DFT results

Cu2AgAl3S6 (C2) by hybrid DFT (HSE06) (remark: doubtful: it includes the strain energy of another functional's geometry) -> energy of mixing from CuAlS2 and AgAlS2 in the P-4m2 structure 11.80 meV/atom